individual nickel atom adsorbed on the (111) surface of aluminum under an equibiaxial compressive strain of 1.5%
functional: transition-state theory on r²SCAN+rVV10
remark: not checked against measurements; the prefactor is assumed, and may be tenfold off
rate constant kex(25 °C) per path for exchange with a surface atom: 880 s⁻¹
rate constant kex(100 °C) per path for exchange with a surface atom: 72000 s⁻¹
rate constant kex(250 °C) per path for exchange with a surface atom: 1.1e+07 s⁻¹
rate constant kex(400 °C) per path for exchange with a surface atom: 1.7e+08 s⁻¹